Computed values

compound, space group, system, theory, work function [eV]
ytterbium iridium germanide (YbIr2Ge2), P4/nmm, (100) surface plane, r²SCAN, 4.23
Hf2TiW3, P63/mmc, (10-12) surface, r²SCAN, 3.85
titanium indium nitride (Ti2InN), P6_3/mmc, (10-11) surface plane, r²SCAN, 4.02
Os4GeSi3, R-3m, (11-20) surface, r²SCAN, 5.00